{"formula": "rutile O₂Sn", "case": "Co_Sn defect, net spin 2 μB at charge +1 and 1 μB at charge 0", "xc": "HISS", "remark": "the spin is unsure; a lower electronic state was found; from an extrapolated curve; such barriers missed their lab check, and real ones can be far lower", "classical capture barrier from the configuration-coordinate curves (electron capture at charge +1) [eV]": 0.77}